Simulation summary

LDA predicts that a vertically stacked bilayer of ZrSSe over SnS₂ (ZrSSe ordered S-Zr-Se from below) in AbC AbC stacking (stacking listed bottom to top, anions in uppercase, layers strained to a common in-plane lattice constant) (remark: not checked against measurements) has an interlayer spacing between the facing atomic planes of 2.758 Å, an electrostatic potential step (vacuum above minus below) of 24.3 mV, an interlayer shear mode of rigid layers of 20.6 cm-1 and an interlayer breathing mode of rigid layers of 38.0 cm-1. r2SCAN predicts that ZnO in the flat-layer P6_3/mmc-type hexagonal structure (planarity imposed), 16.7% of cation sites occupied by Mn (0 GPa, Zn₄₀Mn₈O₄₈ quasirandom supercell, single configuration) (remark: not checked against measurements) has a lattice constant a of 3.450 Å and a lattice constant c of 4.473 Å. rev-vdW-DF2//r2SCAN+rVV10 gives the reaction HCl(g) → HCl(surface, split or whole) on HCl-treated amorphous HfO₂ with 3.3 HCl/nm² adsorbed on a surface that started with 6.7 OH/nm² (cell area 1.20 nm²) (remark: not checked against measurements; a rebuilt layer, which a real surface needn't reach; one patch of a glass that a learned potential made) a mean reaction energy (from 1.7 per nm² up to this coverage) of -1.08 eV. PBEsol ΔSCF on HSE06 geometries gives an added Cl atom (bonded to 2 Zn at 2.22 to 2.33 Å and 1 In at 2.61 Å; 0.7 Å into the amorphous InGaZnO4 from the interface) at an O vacancy with added 2 Cl (charge 0; 1.9 Å into the amorphous InGaZnO4 from the interface) in a stack of a-SiO₂/a-InGaZnO₄ stack (model 2) (remark: atoms' shifts narrowly missed their lab check; one small model of the interface; includes a wider rearrangement of the stack) a core-level Cl 2p3/2 binding energy (from the valence band maximum of amorphous InGaZnO4, calibrated to one measured line) of 198.46 eV. HSE06 predicts that an O substitutional on As neighboring an As vacancy in cubic gallium arsenide (M_tot = 0 μ_B at q = +2, M_tot = 1 μ_B at q = +1, metastable state at q = +2) (remark: one charge is never the lowest (negative U); such values missed their lab check) has a relaxation energy (charge +2, from the geometry of charge +1) of 0.54 eV and a relaxation energy (charge +1, from the geometry of charge +2) of 0.41 eV. r2SCAN-D4/SMD//B3LYP-D4 predicts that neutral aqueous hydrolysis of Al(OH)₂(H₂O)–AsH₂ (a cluster mimicking AlAs) at the Al–As bond (hydrolysis in pure water, 3 additional explicit water molecules) (remark: this method missed its lab check; the metal has fewer neighbors than in many solids, so may react far more easily than its film; the metal may hold too few waters; ωB97M-V's barriers on metals are below measured ones) has a Gibbs energy barrier at 25 °C (largest rise from the reactants or any minimum reached first) of 35.2 kJ/mol and a log10 of the Eyring rate per bond in s⁻¹ (25 °C, in pure water) of 6.6. HSE06 predicts that a C substitutional on As neighboring a C substitutional on As in CuAu-type InGaAs₂ (ordered alloy, lowest-energy configuration for each charge state) (remark: not checked against measurements) has a change in formation energy at a hydrostatic volume change of -1.5% (charge +2, Fermi level at the valence band top) of -40 meV, a change in formation energy at a hydrostatic volume change of +1.5% (charge +2, Fermi level at the valence band top) of 21 meV, a change in formation energy at -2% biaxial strain in the (001) plane (charge +2, Fermi level at the valence band top) of 64 meV, a change in formation energy at +2% biaxial strain in the (001) plane (charge +2, Fermi level at the valence band top) of -63 meV, a change in formation energy at -1% strain under uniaxial stress along [100] of the tetragonal cell in the most favourable orientation (charge +2, Fermi level at the valence band top) of 76 meV and a change in formation energy at +1% strain under uniaxial stress along [100] of the tetragonal cell in the most favourable orientation (charge +2, Fermi level at the valence band top) of 15 meV. r2SCAN+rVV10 predicts that the etch step *Ti + *OH + HF(g) → *Ti-F + H2O(g) (HF turning OH into H2O; once the site has reacted with 1 HF) on bare rutile-phase TiO₂(110) slab (cell area 1.15 nm²) (remark: not checked against measurements; a better way to the gas may need less; no saddle was found; sensitive to the slab's thickness) has an overall barrier (largest rise from any state to a later one, desorption included) of 1.76 eV. r2SCAN predicts that interstitial Co diffusion in alpha-quartz germanium dioxide (space group P3₁21) (path: the lowest for long-range travel along one line, charge +2) (remark: a rival form or path lies close; the supercell may bias an open shell's anisotropy; not checked against measurements) has a lowest principal value of the saddle's elastic dipole less the ground state's orientation average (positive if it expands the crystal) of -3.3 eV, a middle principal value of the saddle's elastic dipole less the ground state's orientation average (positive if it expands the crystal) of -3.1 eV and a highest principal value of the saddle's elastic dipole less the ground state's orientation average (positive if it expands the crystal) of 3.6 eV. harmonic transition-state theory on optB88-vdW//rev-vdW-DF2 predicts that the elementary step SiCl₄* → SiCl₃* + Cl* on the Si termination of Mo₃Si(110) at 14.8 nm⁻² F precoverage (A = 1.35 nm²) (remark: the same calculation in rev-vdW-DF2 missed its lab check on clean surfaces' barriers; the surface itself rearranges; the layer has a lower arrangement that the search missed; the barrier may be too high, as the path starts above the reactants' lowest state; the layer rearranges into a higher form than its reference, and a lower one may exist; may include a further rebuilding of the surface; no saddle was found on the path) has a log10 of the forward rate constant in s⁻¹ (200 °C) of -10.9, a log10 of the forward rate constant in s⁻¹ (300 °C) of -6.7 and a log10 of the forward rate constant in s⁻¹ (400 °C) of -3.8. r2SCAN+rVV10 gives w-ZnO:Cd with Cd at 25% of cation sites ((0001)-oriented film at -3% biaxial strain, single Zn₃₆Cd₁₂O₄₈ special quasirandom structure, lowest unconstrained polarization-switching path found for 48 formula units) (remark: not checked against measurements) a switching barrier of 72.0 meV per formula unit. optB88-vdW on rev-vdW-DF2 geometries predicts that an ordered monolayer of the aminosilane C14H16F17NSi (O-H* + R-SiMe2(NMe2) → O-SiMe2R* + HNMe2, R = 1H,1H,2H,2H-perfluorodecyl) on hydroxylated wurtzite ZnO(0001), with 5.6 bridging OH per nm² (2.22 molecules per nm², 2 per cell) (remark: this kind of calculation missed its lab check; the polar slab has an unscreened field; such changes were mostly too negative) has a change in work function on coating (the step in the vacuum level, with no band bending) of 1.30 eV. BEEF-vdW on rescaled rev-vdW-DF2 geometries predicts that interstitial fluorine just below the Co/Si-terminated (110) surface of CoSi₂ (F coverage of 1.2 atoms/nm², most favorable site 2.15 to 4.3 Å beneath the surface) (remark: the same calculation in rev-vdW-DF2 missed its lab check on pure metals) has an absorption energy (F taken from gaseous HF minus ½ H2, negative if exothermic) of 2.52 eV and an energy relative to F on the surface of 3.72 eV. r2SCAN predicts that interstitial Cl diffusion in tantalum hemicarbide (space group P-3m1) (ground state Cl on an C site with that C atom ejected, highest saddle for diffusion in the (001) plane, Cl coordinated by 4 Ta and 1 C) has a shortest Cl-Ta distance of 2.13 Å, a shortest Cl-C distance of 2.53 Å, a distance of Cl from the nearest ideal Ta site of 1.70 Å and a length of Cl's hop of 1.87 Å. HSE06 predicts that a Be substitutional on Ga neighboring a Zn substitutional on Ga in wurtzite gallium nitride (space group P6₃mc) (ground-state configuration in each charge state) (remark: the pair may not be bound; not checked against measurements) has a transition level above the valence band top at a hydrostatic volume change of -1.5% (-1/-2) of 1.090 eV, a transition level above the valence band top at a hydrostatic volume change of +1.5% (-1/-2) of 1.091 eV, a transition level above the valence band top at -2% biaxial strain in the (001) plane (-1/-2) of 1.073 eV, a transition level above the valence band top at +2% biaxial strain in the (001) plane (-1/-2) of 1.001 eV, a transition level above the valence band top at -1% strain under uniaxial stress along [100] in the most favourable orientation (-1/-2) of 1.056 eV and a transition level above the valence band top at +1% strain under uniaxial stress along [100] in the most favourable orientation (-1/-2) of 1.072 eV. B3LYP-D4/C-PCM gives the intermediate formed during F⁻-induced Si–O scission of the SiO₂ model cluster Si(OH)₂F-OSiH₃ in water (no further explicit waters, etchant at 1 mol/L, associative path; at this point: adduct) a Si-O distance (bond to the leaving group) of 1.674 Å. LAK on r2SCAN geometries gives the nearest metal to an H on metal at interstitial H (charge -1) in amorphous InGaZnO4 (cooled at 3 K/ps) (remark: such values missed their lab check; a learned potential made the glass; some sites include a lasting rearrangement of the glass; most sites probably have a lower form) a size of the quadrupole coupling C_Q of ⁶⁷Zn (mean over 16 sites where that is Zn) of 20.4 MHz, a size of the quadrupole coupling C_Q of ⁶⁷Zn (lowest of 16 sites where that is Zn) of 6.2 MHz, a size of the quadrupole coupling C_Q of ⁶⁷Zn (highest of 16 sites where that is Zn) of 36.5 MHz, a scatter (1σ) of the size of the quadrupole coupling C_Q of ⁶⁷Zn (over 16 sites where that is Zn) of 10.0 MHz and a size of the quadrupole coupling C_Q of ⁶⁷Zn (mean over the 6 sites where it's bonded to 4 O and 1 H) of 20.7 MHz. RPBE-D3(0) on r2SCAN+rVV10 geometries gives a single Se atom on suspended graphene containing a Stone–Wales defect (where the atom lands) (remark: bonds of the sheet break open; new bonds form within the sheet; the atom heals the defect) a net spin moment of 2 μB. spin-polarized r2SCAN+rVV10 on geometries relaxed without spin gives a shorted capacitor of polar (Pca21) Hf0.5Zr0.5O2 (001) on Ti-ended TiN(111) and under Mo(110) (8 cation planes thick, ordered alloy, rock-salt TiN and bcc Mo strained to fit the film, abrupt single-domain model, polarization counted from cubic fluorite) (remark: not checked against measurements) an energy difference between the polarities (polarized up minus down) of -0.62 J/m². RPBE//rev-vdW-DF2 predicts that the reaction Al(C2H5)(dmap)* → Al(C2H5)* + dmap* on Al/Cu-terminated η2-CuAl(001) (axes b < c < a) (dmap: 1-dimethylamino-2-propoxide) (remark: DFT didn't follow the whole path) has an activation barrier from the adsorbed reactant of 0.92 eV. HSE06 (partly with r2SCAN force constants) + T-matrix and Boltzmann transport gives a Fe interstitial in sapphire (alumina) (q = +1, S = 3/2, without phonon–carrier scattering, n_def = 1×10²⁰ cm⁻³) (remark: the same calculation in r2SCAN missed its lab check on dopants that give free carriers; the defect's scattering is probably a little low; leaves out scattering by the defect's spin or reorientation) a mean phonon-defect scattering rate (2 THz) of 2.7 ns⁻¹, a mean phonon-defect scattering rate (3 THz) of 18 ns⁻¹, a mean phonon-defect scattering rate (4 THz) of 120 ns⁻¹, a mean phonon-defect scattering rate (6 THz) of 200 ns⁻¹, a mean phonon-defect scattering rate (8 THz) of 150 ns⁻¹ and a mean phonon-defect scattering rate (12 THz) of 160 ns⁻¹. r2SCAN predicts that a substitutional fluorine impurity (F_O) in an amorphous oxide of Ga and Zn in the atomic ratio 2:1 (per-site values, averaged) (remark: a learned potential made the glass; not checked against measurements) has a reaction energy of filling the O vacancy (negative if favourable) (from ½F2, charge 0 when empty and +1 when filled, Fermi level at the conduction band minimum) of -4.34 eV and a reaction energy of filling the O vacancy (negative if favourable) (from ½F2, charge +2 when empty and +1 when filled, Fermi level at the conduction band minimum) of -4.78 eV. r2SCAN gives interstitial W in HfZrO4 (space group P-1) (an ordered alloy) a distance from the W atom to its nearest neighbour, O (charge -2) of 2.10 Å. r2SCAN gives germanium nitride (space group P6₃/m) (β-Si₃N₄-type phase, tensile loading in the [0001] direction, all other stresses zero) a shortest Ge-N distance (among the unstrained crystal's neighbours, at the highest stress) of 1.82 Å and a longest Ge-N distance (among the unstrained crystal's neighbours, at the highest stress) of 2.03 Å.